Computed values

With r²SCAN, we obtain for a neutral Au interstitial in CaAu7 (Fm-3m) (32-atom cell) a density of states N(E) averaged over approximately E_F ± 0.4 eV of 0.278 states/eV per atom.
Calculations on Cl substituting for O in cubic Y4O (Pm-3m) (sublattice concentration 1/8) with r2SCAN+D3(BJ) yield a density of states N(E) averaged over approximately E_F ± 0.4 eV of 1.156 states/eV per atom.
Calculations on V substituting for Ta (8-fold site) in Ta4Al3 (P6/mmm) (1 in 16) with r2SCAN+D3(BJ)+SOC yield a density of states N(E) averaged over approximately E_F ± 0.4 eV of 0.707 states/eV per atom.
Calculations on orthorhombic Ba3Ga2Si2 (Immm) with optPBE-vdW yield a density of states N(E) averaged over approximately E_F ± 0.4 eV of 0.479 states/eV per atom.
With WC, we obtain for Zr8Sn2C4SbAs (Imm2) a density of states N(E) averaged over approximately E_F ± 0.4 eV of 0.416 states/eV per atom.
Calculations on monoclinic IrCu2In3 (C2/m) with HSE yield a density of states N(E) averaged over approximately E_F ± 0.4 eV of 0.254 states/eV per atom.
With r2SCAN+SOC, we obtain for Nb substituting for Zr in HfZrSbAs (P63mc) (1 in 8) a density of states N(E) averaged over approximately E_F ± 0.4 eV of 0.293 states/eV per atom.
Calculations on Zr3C2O (C2/m) with r²SCAN yield a density of states N(E) averaged over approximately E_F ± 0.4 eV of 0.255 states/eV per atom.
Calculations on a neutral Cr-on-Ta antisite defect (site 1 of 3) in trigonal Ta2CrC3 (P-3m1) (supercell of 48 atoms) with r²SCAN yield a density of states N(E) averaged over approximately E_F ± 0.4 eV of 0.308 states/eV per atom, a spin polarization P close to the Fermi level of 23.53 %, a net spin magnetic moment per cell of 21.42 μB and a maximum site-projected spin moment of 2.397 μB.
Calculations on a neutral Ag vacancy (site 3 of 4) in Ag5Al3 (P-4m2) (32-atom cell) with r²SCAN yield a density of states N(E) averaged over approximately E_F ± 0.4 eV of 0.270 states/eV per atom.
Calculations on cubic K2TaRuO6 (Fm-3m) with TM (remark: not the ground state) yield a density of states N(E) averaged over approximately E_F ± 0.4 eV of 0.358 states/eV per atom, a spin polarization P close to the Fermi level of 21.20 % and a maximum site-projected spin moment of 0.988 μB.
Calculations on rhombohedral LaIrAl2 (R3m) with r2SCAN+rVV10 yield a density of states N(E) averaged over approximately E_F ± 0.4 eV of 0.636 states/eV per atom.
Calculations on As substituting for Ge (site 1 of 3) in La2Pt3HfGe4 (C222) (1 in 12) with GGA-PBEsol yield a density of states N(E) averaged over approximately E_F ± 0.4 eV of 0.380 states/eV per atom.
Calculations on rhombohedral Y6TaO12 (R-3) with vdW-DF-C09 yield a density of states N(E) averaged over approximately E_F ± 0.4 eV of 0.560 states/eV per atom.
Calculations on triclinic TiSnSe4 (P-1) with HISS (remark: doubtful: the cell's symmetry or starting geometry may have kept it from a lower structure) yield a density of states N(E) averaged over approximately E_F ± 0.4 eV of 0.134 states/eV per atom.
Calculations on a neutral Pd-on-Fe antisite (next to 10 Ni and 2 Pt) in Fe3PtPdNi7 (Pmm2) (48-atom cell) with r2SCAN+rVV10 yield a density of states N(E) averaged over approximately E_F ± 0.4 eV of 0.635 states/eV per atom, a spin polarization P close to the Fermi level of -56.20 %, a net spin magnetic moment per cell of 59.27 μB and a maximum site-projected spin moment of 3.345 μB.
Calculations on a neutral Ti-on-Nb antisite defect in orthorhombic Ti2NbCo3 (Imma) (supercell of 24 atoms) with DFT-LDA yield a density of states N(E) averaged over approximately E_F ± 0.4 eV of 0.912 states/eV per atom.
Calculations on cubic Ag6BiPSe8 (F-43m) with HSE yield a density of states N(E) averaged over approximately E_F ± 0.4 eV of 0.350 states/eV per atom.
Calculations on a neutral Se-site vacancy (site 2 of 2) in rhombohedral Pd3Se4 (R-3m) (supercell of 28 atoms) with r2SCAN+rVV10 yield a density of states N(E) averaged over approximately E_F ± 0.4 eV of 0.360 states/eV per atom.
Calculations on Sb substituting for Ge in Pt7AlGe2 (I4/mmm) (1 in 6) with r2SCAN-L yield a density of states N(E) averaged over approximately E_F ± 0.4 eV of 0.402 states/eV per atom.
With GGA-PBEsol, we obtain for triclinic CrW5Os2S8 (P1) a density of states N(E) averaged over approximately E_F ± 0.4 eV of 0.432 states/eV per atom, an arithmetic mean of the Voigt and Reuss shear moduli of 87.61 GPa, a polycrystalline Young's modulus (Hill) of 226.5 GPa, a highest zone-center phonon frequency of the computed cell of 502.3 cm⁻¹, an enthalpy of mixing ΔH_mix from the P-1 end members W3OsS4 and Cr3OsS4 of 5.649 meV per atom and a polycrystalline Poisson's ratio ν (Hill average) of 0.292.
Calculations on cubic Y3ZrO (Pm-3m) with HSEsol yield a density of states N(E) averaged over approximately E_F ± 0.4 eV of 1.038 states/eV per atom.
Calculations on cubic Cr6GaGe (Pm-3) with r²SCAN yield a density of states N(E) averaged over approximately E_F ± 0.4 eV of 0.696 states/eV per atom.
With HSEsol, we obtain for Ge substituting for Si (6-fold site) in Zr2Ni12Si7 (P-3) (1 in 14) a density of states N(E) averaged over approximately E_F ± 0.4 eV of 0.337 states/eV per atom.
Calculations on neutral C in an interstitial position in monoclinic LaAg8Zn4 (C2/m) (supercell of 26 atoms) with HISS yield a density of states N(E) averaged over approximately E_F ± 0.4 eV of 0.286 states/eV per atom.
With BLYP, we obtain for monoclinic Zr4Ga2Se3S5 (Cm) a density of states N(E) averaged over approximately E_F ± 0.4 eV of 0.339 states/eV per atom.
Calculations on rhombohedral CrSb3S8 (R-3m) with HSE yield a density of states N(E) averaged over approximately E_F ± 0.4 eV of 0.238 states/eV per atom, a spin polarization P close to the Fermi level of -14.58 % and a maximum site-projected spin moment of 2.779 μB.
Calculations on a neutral S-site vacancy in tetragonal ScPd5S (P4/mmm) (supercell of 28 atoms) with rev-vdW-DF2 yield a density of states N(E) averaged over approximately E_F ± 0.4 eV of 0.394 states/eV per atom.
With LDA (VWN), we obtain for orthorhombic CuAgSn8 (C222) a density of states N(E) averaged over approximately E_F ± 0.4 eV of 0.458 states/eV per atom.
Calculations on S substituting for P in Ti4P3 (I-43d) (1 in 12) with r²SCAN yield a density of states N(E) averaged over approximately E_F ± 0.4 eV of 0.690 states/eV per atom.
Calculations on Zn substituting for Cu in Heusler HfCu2Al (Fm-3m) (1 in 16) with GGA-PBEsol yield a density of states N(E) averaged over approximately E_F ± 0.4 eV of 0.309 states/eV per atom.
With TASK, we obtain for a neutral Zn-site vacancy in tetragonal Ag2ZnGeTe4 (I-42m) (supercell of 32 atoms) a density of states N(E) averaged over approximately E_F ± 0.4 eV of 0.364 states/eV per atom.